Calculated properties

- ZrSnS4 (P-4m2): MACE-MPA-0 (machine-learned potential) lowest optical phonon at the zone centre (negative if imaginary) 35.28 cm⁻¹